First-principles data

Within DFT (PBEsol), orthorhombic FeSiTi (space group Pnma, No. 62) is found to have a crystallographic density Dx of 5.72 g/cm³ and a total density of states (TDOS) at EF of 0.33 per eV per atom. When FeSiTi (ordered Fe2P-type superstructure, orthorhombic, Ima2) is measured, the density is 5.57 g/cm³ (directly measured density). Within DFT (r2SCAN), Ga2ZrO3 (space group P-3) is found to have a crystallographic density Dx of 4.62 g/cm³, an energy relative to competing phases of 388 meV per atom and an energy of cohesion of 5.39 eV per atom. LiMgSc5V2N8 (space group R3m) was studied in DFT (r2SCAN), where its crystallographic density Dx equals 4.23 g/cm³, its energy relative to competing phases equals 100 meV per atom, its energy of cohesion equals 5.83 eV per atom and its total density of states (TDOS) at EF equals 0.14 per eV per atom. orthorhombic CrRuTe3 (space group Imm2, No. 44) was studied in r2SCAN+rVV10, where its crystallographic density Dx equals 7.74 g/cm³, its energy relative to competing phases equals 61 meV per atom, its energy of cohesion equals 3.95 eV per atom and its total density of states (TDOS) at EF equals 0.19 per eV per atom. SrSc2S4 (space group P21/m) was studied in DFT (r2SCAN), where its crystallographic density Dx equals 2.98 g/cm³ and its energy of cohesion equals 5.40 eV per atom. Within r2SCAN+rVV10, orthorhombic O5SnZn4 (space group Iba2, No. 45) is found to have a crystallographic density Dx of 5.69 g/cm³, an energy relative to competing phases of 18 meV per atom and an energy of cohesion of 4.05 eV per atom. hexagonal Mn3Nb2Si (space group P6_3/mmc, No. 194) was studied in DFT (r2SCAN), where its crystallographic density Dx equals 7.67 g/cm³, its energy relative to competing phases equals 24 meV per atom, its energy of cohesion equals 4.85 eV per atom and its total density of states (TDOS) at EF equals 0.83 per eV per atom. rhombohedral Mg11O16V5 (space group R-3m, No. 166) was studied in r2SCAN+U, where its crystallographic density Dx equals 4.23 g/cm³ and its energy relative to competing phases equals 2 meV per atom.